Simulation summary

When Li₂TaSbO₆ in R-3, #148 is calculated with PBE, the ΔEf is -2.15 eV per atom.
When Pb3ZrTi2O9 in Pm is calculated with PBE, the calculated lowest direct bandgap is 2.362 eV.